First-principles data

InBi2 (P6/mmm, no. 191), -0.8% uniaxial deformation along [1-100] | r²SCAN (remark: doubtful) | mean Fermi velocity ⟨vF⟩ 10.66 10⁵ m/s
Co2Cu5Al (R-3m, no. 166) | EAM (force field) | bulk modulus B 100 GPa
V2MoO6 (P-31m, no. 162), biaxially strained by +1.2% in the (0001) plane | CHGNet 0.3.0 (machine-learned potential) | mean atomic volume 10.8 Å³ per atom
C12H12Cl4N2Ni (P-1, no. 2), in the C12H12Cl4N2Pd lattice | vdW-DF3-opt2 (remark: doubtful) | hole effective mass (harmonic mean over directions) 4.509 m₀
Pd9Ni2Au (P4/mmm, no. 123), under 9 GPa | PET-OMat-S (machine-learned potential) | mean atomic volume 14.1 Å³ per atom
Ga2S2ClI (Pmm2) | HSE | theoretical band gap 1.43 eV
LiCdI3 (C2/m, no. 12) | rev-vdW-DF2 | formation enthalpy -1.08 eV atom⁻¹
ScInPbI6 (P312, no. 149) | WC | hole effective mass (harmonic mean over directions) 1.280 m₀ | VRH shear modulus G 3.77 GPa | VRH Young's modulus 10.63 GPa | c44 6.69 GPa | polycrystalline transverse sound velocity 0.857 km s⁻¹
CuAsN2 (P1) | r²SCAN | mean atomic volume 11.8 Å³ per atom
CsUF6 (R-3, no. 148) | GGA-PBEsol | c44 3.07 GPa | maximum site-projected spin moment 1.068 μ_B | ν_VRH 0.257 | polycrystalline longitudinal sound velocity 1.910 km s⁻¹ | polycrystalline transverse sound velocity 1.093 km s⁻¹ | Debye temperature (elastic) 134.6 K
PtO2, sheet, on the lattice of SnO2 | DFT-LDA | electron band mass 2.11 m₀
VCo4Ga3 (Cmcm, no. 63) | r2SCAN+rVV10 | density of states N(E) averaged over approximately EF ± 0.4 eV 0.486 states/eV per atom | electron spin polarization in an energy window around EF 42.29 % | maximum site-projected spin moment 0.772 μ_B
Mg4Rh2IrAu (R-3m, no. 166) | DFT-LDA (remark: doubtful: it includes the strain energy of another functional's geometry) | formation enthalpy -0.47 eV atom⁻¹
AlNbO4 (Cmcm, no. 63), in the AlVO4 lattice | DD-RSH-CAM | theoretical Eg^dir 6.555 eV
1T-MoS2 (P-3m1, no. 164), under 4 GPa | rev-vdW-DF2 | density of states N(E) averaged over approximately EF ± 0.2 eV 0.427 states/eV per atom | mean Fermi velocity ⟨vF⟩ 4.008 10⁵ m/s
MnZn12 (Im-3, no. 204) | r²SCAN | ρ_calc 7.185 g/cm3 | average distance from each atom to its closest neighbor 2.643 Å | lattice parameter a 7.294 Å | average Zn-site bond length (11 nearest neighbors) 2.725 Å
MgHfTiO5 (Cmc21), +2.4% biaxial strain in the (001) plane | WC | theoretical band gap 3.09 eV
Hf2Rh2GaAl (P-6m2) | MACE-MPA-0 (machine-learned potential) | c44 23.33 GPa | ν_VRH 0.386 | polycrystalline longitudinal sound velocity 4.347 km s⁻¹ | polycrystalline transverse sound velocity 1.871 km s⁻¹ | Debye temperature (elastic) 245.8 K
Ti4C2TeSe (P-6m2) | GGA-PBEsol | c44 133.3 GPa | ν_VRH 0.214 | polycrystalline longitudinal sound velocity 7.101 km s⁻¹ | polycrystalline transverse sound velocity 4.283 km s⁻¹ | Debye temperature (elastic) 587.4 K
Nb5Mo (Cmmm, no. 65) | r²SCAN | mean atomic volume 17.5 Å³ per atom
GaBSb2 (R3m) | GGA-PBEsol | density of states N(E) averaged over approximately EF ± 0.2 eV 0.077 states/eV per atom
Rb2K2CdP2 (R-3m) | GGA-PBEsol | hole effective mass (harmonic mean over directions) 1.897 m₀ | VRH shear modulus G 7.88 GPa | VRH Young's modulus 20.35 GPa | c11 28.56 GPa | c12 11.19 GPa
La2PdCuSb2O2 (P-4m2, no. 115) | BLYP (remark: doubtful: it includes the strain energy of another functional's geometry) | formation enthalpy -1.78 eV atom⁻¹
ZnGeO3 ilmenite, biaxially strained by -2.25% in the (11-20) plane | r²SCAN | mean atomic volume 9.6 Å³ per atom